{"compound": "o-HfO2", "space_group": "Pca2_1, #29", "system": "carbon-magnesium pair (CO–MgHf), charge +1, spin 1/2, on the O site with 3 Hf at a mean 2.10 Å, about C1 symmetry, nucleus: O with 1 C at 1.41 Å, 2 Hf at 2.16 to 2.32 Å and 1 Mg at 2.34 Å, 1.41 Å from the atom with the most spin", "method": "hybrid DFT (HSE06)", "remark": "the electron may be partly the host's own", "¹⁷O A_iso [MHz]": -12.8, "anisotropic ¹⁷O hyperfine coupling constant b (A∥ = a + 2b) [MHz]": -14.0, "¹⁷O quadrupole coupling constant [MHz]": -7.76, "quadrupole asymmetry parameter": 0.56, "∫(ρ↑ − ρ↓) dV over the atom's Voronoi cell [electrons]": 0.081, "s-orbital spin population in the atom's PAW sphere [electrons]": 0.002}
{"compound": "α-Al2O3", "space_group": "R-3c", "system": "C on Al's site next to Y on Al's site, charge 0, spin 1/2, about C1 symmetry, nucleus: O with 4 Al at 1.84 to 1.97 Å, 2.54 Å from the atom with the most spin", "method": "PBEsol on HSE06 geometries", "¹⁷O A_iso [MHz]": -5.69, "anisotropic ¹⁷O hyperfine coupling constant b (A∥ = a + 2b) [MHz]": -2.84, "¹⁷O quadrupole coupling constant [MHz]": 2.66, "∫(ρ↑ − ρ↓) dV over the atom's Voronoi cell [electrons]": 0.019}
{"compound": "m-O2Zr", "system": "niobium substituting for zirconium (NbZr), charge -1, spin 1, about C1 symmetry, nucleus: O with 3 Zr at 2.14 to 2.23 Å and 1 Nb at 2.23 Å, 2.23 Å from the atom with the most spin", "method": "r²SCAN on HSE06 geometries", "remark": "in a test radical the isotropic part was over 25% off the all-electron value", "¹⁷O A_iso [MHz]": -1.44, "anisotropic ¹⁷O hyperfine coupling constant b (A∥ = a + 2b) [MHz]": -1.63}